3C-silicon carbide (space group No. 216), Zn dopant on a Si site (ZnSi)
functional: DFT-r2SCAN
QTAIM charge of the Zn atom with the defect in the -1 charge state: 0.87 e
QTAIM charge of the Zn atom with the defect in the -2 charge state: 0.86 e

In-Ga-Zn oxide (amorphous, 2:1:2 metal atomic ratio), O atom (bonded to 3 In and 1 Ga; 3.62 Å from the defect) at interstitial H (charge -1; as a hydroxyl; nearest metals In at 2.6 Å, Zn at 2.7 Å, In at 2.7 Å, In at 2.7 Å and In at 2.8 Å)
functional: DFT-r2SCAN
remark: such values missed their lab check; a learned potential made the glass; it may ionize in a larger cell; metals trap two of the electrons, and in HSE06 such forms are almost never as stable as charge +1; includes a lasting rearrangement of the glass
¹⁷O QCC (C_Q): 4.84 MHz
asymmetry parameter of the nuclear quadrupole interaction: 0.23

β-silicon nitride, Mg dopant on a Si site (MgSi), charge -1, spin 1/2, about Cs symmetry, nucleus: Mg with 4 N at 1.93 to 2.01 Å, part of the defect, 2.01 Å from the atom with the most spin
functional: DD-PBE0 on HSE06 geometries
²⁵Mg quadrupolar coupling constant C_Q: 8.81 MHz
spin-up minus spin-down electron count in the atom's Voronoi cell: -0.001 electrons

low-density amorphous InGaZnO4 (5.53 g/cm³), Ga atom (bonded to 4 O at 1.81 to 1.87 Å), non-defective cell, melt-quench realization 4
functional: DFT-r2SCAN
remark: such values missed their lab check; a learned potential made the glass
⁷¹Ga quadrupolar coupling constant C_Q: 19.2 MHz
asymmetry parameter of the nuclear quadrupole interaction: 0.59

Si (silicon), Fe interstitial defect (Fe(i)), total magnetization (μB): 3 for q = +1, 2 for q = 0
functional: DFT-HSE06
remark: this level is far from its measurements; such values missed their lab check
emission FWHM at 0 K for electron capture in charge state +1: 0.12 eV
emission linewidth at 0 K for hole capture by the 0 charge state: 0.13 eV

C54 TiSi2(001) / 7 atomic planes of Ti-terminated rock-salt TiN(111) / C54 TiSi2(001) junction, in bottom-up order, commensurate supercell of 3:7:3 surface cells, at most 3% strain, close-packed directions of adjacent crystals misoriented by 18° then 18°, a shortest and c longest
functional: RPBE
remark: the same calculation in r2SCAN missed its lab check; an idealized interface
W_adh of the upper TiSi2 on TiN: 3.35 J/m^2

otherwise hydrogen-terminated Si(001) 2x1 surface with non-rebonded SB-type steps, reaction Br* + H* → HBr(g) (recombinative desorption) at two neighbouring atoms of a step's edge (Ge-Br and Ge-H), periodic surface cell, 4.73 nm²
functional: r2SCAN+rVV10
remark: this method missed its lab check on barriers; a spin crossing wasn't calculated; a state with two lone dangling bonds may have a lower, spin-polarized form; its electronic state is in doubt; the saddle may be that of another motion
overall energy barrier including desorption (largest rise from any state to a later one): 2.54 eV

a free-standing (11-20) film of 10 cation layers cut from wurtzite (P63mc) AlN, with 3 H2O taken up on each face per 27 Å² cell
functional: r2SCAN+rVV10
remark: not checked against measurements
average bond length d_avg of surface O coordinated to 3 metal atoms: 1.82 Å
average Bader charge on surface O atoms bonded to 3 cations: -1.69 e

Mo(110) surface with a 1/2 ML (2×1) oxygen overlayer in threefold sites, O atom (bonded to C, and to 2 Mo of the surface) of intact adsorbed tricarbonyl(2,3-dimethylbutadiene)ruthenium, surface coverage 0.89 nm⁻²
functional: r2SCAN+rVV10
remark: at best metastable, as a reacted form is lower
oxygen–carbon bond length: 1.33 Å
distance from O to the nearest surface Mo atom: 2.13 Å
maximum bond length r_max(O–Mo_surf): 2.28 Å
z − z(top heavy atom of the adsorbate-free surface): 0.6 Å

gas-phase reaction MoMe6 + H2O → MoMe5(OH) + CH4
functional: transition-state theory on r2SCAN-D4//PBE0-D3(BJ)
remark: not checked against measurements; the barrier from the reactants' complex may be much higher
log10 of the rate per molecule in s⁻¹ at a co-reactant partial pressure of 100 Pa and 200 °C: -2.7
log10 of the rate per molecule in s⁻¹ at a co-reactant partial pressure of 100 Pa and 300 °C: -1.9
log10 of the rate per molecule in s⁻¹ at a co-reactant partial pressure of 100 Pa and 400 °C: -1.3

N-covered Ru(0001) at a coverage of 7.9 N atoms/nm², starting from the clean surface, reaction N(g) → N(surface), 0.76 nm^2 surface supercell
functional: RPBE//r2SCAN+rVV10
remark: r2SCAN+rVV10 missed its lab check
average ΔE of reaction over the coverage range from zero to the present coverage: -5.27 eV

oxygen vacancy in amorphous In–Ga–Zn–O (In:Ga:Zn = 1:4:1)
functional: DFT-r2SCAN
remark: a learned potential made the glass; not checked against measurements
standard deviation across sites of the minimum activation energy for a single vacancy jump, in the +2 charge state: 0.29 eV